Calculated properties

Compound	System	Functional	Remark	Ea,app (from the gas-phase reactant) [eV]
(CH3)2NNH2(a) → N(CH3)2(a) + NH2(a) on Mo(110) precovered with 10.7 × 10¹⁴ CO/cm²	cell cross-section 1.12 nm^2	RPBE//rev-vdW-DF2	any barrier to entering the layer is left out	2.62
dissociation of adsorbed CH3CH(CH3)OH into adsorbed CH3C(CH3)OH and H on Rh(111) with 1.9 preadsorbed Cp ligands per nm²	cell cross-section 1.57 nm^2	optB88-vdW//rev-vdW-DF2	the same calculation in rev-vdW-DF2 missed its lab check on clean surfaces' barriers; any barrier to entering the layer is left out	0.06
step CH3OH* → CH2OH* + H* on p-cymene-precovered Ru(0001) (0.6 p-cymene/nm²)	1.59 nm² cell, cymene: p-cymene	RPBE//rev-vdW-DF2	any barrier to entering the layer is left out	0.87
reaction Si2H6* → SiH3SiH2* + H* on Ir(211) precovered with 1.6 hfac per nm²	1.82 nm² cell, hfac: hexafluoroacetylacetonate	RPBE//rev-vdW-DF2	any barrier to entering the layer is left out	1.21